Calculated properties

Within DFT-r2SCAN, Li2TaO3 (space group Immm) is found to have a net magnetization of 0.00 Bohr magnetons per atom.
LiSc3O4 (space group I4/mmm, #139) was studied in r²SCAN+rVV10, where its net magnetization equals 0.00 Bohr magnetons per atom.
Within DFT-HSE06, Sr17Cu18AgP18 (space group C2, #5) is found to have a net magnetization of 0.00 Bohr magnetons per atom.
ZrFeGe2 (space group Cmce, #64) was studied in DFT-r2SCAN, where its net magnetization equals 0.00 Bohr magnetons per atom.